Computed values

crystal & case & method & Wiberg bond order from Co to the ligand's alcohol OH & Co–N(amine) Wiberg bond index & min. Co–O(aqua) Wiberg bond order (WBO) & highest WBI among the Co–H2O bonds \\
\hline
[Co(C$_{2}$H$_{7}$NO)(H$_{2}$O)$_{4}$]³⁺ dissolved in water & octahedral, singlet, ligand bound by 1 alcohol OH and 1 amine N, protonated at coordinated alcohol O; ligand, in any protonation state: ethanolamine & ωB97M-V/SMD//B3LYP-D4 with no outer waters & 0.36 & 0.54 & 0.28 & 0.35 \\